Pb1 S1 Se1 Sn1 [R$\bar{3}$m]
functional: HSE06 hybrid DFT
remark: doubtful: the gap is so narrow that the bands may be inverted
hole effective mass (harmonic mean over directions): 0.077 mₑ

Ba1 Ca1 Mg1 Mo1 O6 [F$\bar{4}$3m]
functional: DFT-LDA
hole effective mass (harmonic mean over directions): 1.322 mₑ

Ba1 Cd1 Cs2 S4 Zn1 [Cm]
functional: MS-B86bl
remark: doubtful
hole effective mass (harmonic mean over directions): 1.161 mₑ

Sr2Ca4SeTe5 [C2/m]
functional: r2SCAN meta-GGA
hole effective mass (harmonic mean over directions): 0.378 mₑ
E$_{mix}$ (ref. Sr$_6$SeTe$_5$ and Ca$_6$SeTe$_5$, both C2/m): 9.323 meV/atom

Al2 Mg1 Se4 [I$\bar{4}$2m]
functional: SCAN
hole effective mass (harmonic mean over directions): 1.059 mₑ

Ge1 K2 Pb1 Se4 Sn1 [Cm]
functional: DFT (PBEsol)
remark: doubtful
hole effective mass (harmonic mean over directions): 0.282 mₑ

F1 La1 O4 Te1 [C2/m]
functional: SG4
remark: doubtful
hole effective mass (harmonic mean over directions): 4.344 mₑ

Pb5 S2 Se1 Sn1 Te3 [Pm]
functional: r2SCAN meta-GGA
hole effective mass (harmonic mean over directions): 0.126 mₑ
E$_{mix}$ (ref. SnPb$_5$SeTe$_5$ and SnPb$_5$SeS$_5$, both Pm): 36.85 meV/atom

Ba1 Pb4 S3 Te2 [Imm2]
functional: MS1
hole effective mass (harmonic mean over directions): 0.160 mₑ

Br1 O3 Tl1 [R3m]
functional: DFT (PBEsol)
hole effective mass (harmonic mean over directions): 1.343 mₑ

KNaTa2O6 [P4/mmm]
functional: rMGGAC
remark: doubtful
hole effective mass (harmonic mean over directions): 1.536 mₑ

lutetium oxide bromide [R$\bar{3}$m], two-dimensional structure, 2 monolayers
functional: MS0
hole effective mass (harmonic mean over directions): 1.475 mₑ

Ba3SiO [I4/mcm]
functional: r2SCAN meta-GGA
remark: doubtful: the gap is so narrow that the bands may be inverted
hole effective mass (harmonic mean over directions): 0.228 mₑ

Br4 F2 Sn1 Tl2 [C2/m]
functional: r²SCAN+rVV10
hole effective mass (harmonic mean over directions): 1.010 mₑ

Ga2 Se5 [C2/m]
functional: MGGAC
hole effective mass (harmonic mean over directions): 0.511 mₑ

Al4 As4 Cd1 Se1 [Cm]
functional: r2SCAN meta-GGA
hole effective mass (harmonic mean over directions): 0.315 mₑ
optical transition energy (median): 4.929 eV

Ag1 As1 Cs2 [Cmcm]
functional: r2SCAN meta-GGA
hole effective mass (harmonic mean over directions): 1.231 mₑ
arithmetic mean of the Voigt and Reuss shear moduli: 6.69 GPa
E$_{Hill}$: 17.88 GPa
ν (Hill average): 0.337
longitudinal acoustic velocity (polycrystalline average): 2.325 km s⁻¹
transverse elastic wave velocity in the polycrystal: 1.154 km s⁻¹

Ge3 S4 Se4 Sn1 [P1]
functional: DFT-LDA
hole effective mass (harmonic mean over directions): 0.524 mₑ

wurtzite aluminium arsenide [P6$_3$mc]
functional: HSE06 hybrid DFT
hole effective mass (harmonic mean over directions): 0.317 mₑ
optical transition energy (median): 5.155 eV

Br2 Hf1 S2 [C2/m]
functional: DFT-LDA
hole effective mass (harmonic mean over directions): 2.630 mₑ

Hf2 S2 Se4 Zr1 [C2/m], two-dimensional structure, 2 monolayers
functional: GLLB-SC
hole effective mass (harmonic mean over directions): 0.237 mₑ

Ga4SeS3 [Cm]
functional: HSE06+D3(BJ)
hole effective mass (harmonic mean over directions): 0.389 mₑ
arithmetic mean of the Voigt and Reuss shear moduli: 25.63 GPa
E$_{Hill}$: 63.34 GPa
highest Γ-point phonon frequency of the simulation cell: 372.9 1/cm
E$_{mix}$ (ref. GaSe and GaS, both R3m): 5.494 meV/atom
ν (Hill average): 0.236

MoO2Cl2 [Cc], sheet, 2 layers
functional: rVV10
remark: doubtful
hole effective mass (harmonic mean over directions): 6.899 mₑ

YScInN3 [P4/nmm]
functional: DFT (PBEsol)
hole effective mass (harmonic mean over directions): 0.380 mₑ
arithmetic mean of the Voigt and Reuss shear moduli: 118.3 GPa
E$_{Hill}$: 291.1 GPa
C11: 344.9 GPa
C12: 77.99 GPa